First-principles data

InGa3Al3Sb7 in R3m by PET-OMAD-S (machine-learned potential) => lowest optical phonon at the zone centre (negative if imaginary) 24.47 cm⁻¹
La4Pd3Rh in P-1, P1 order with 50% unlike pairs by PET-MAD-S 1.6 (machine-learned potential) => volume 24.6 Å³/atom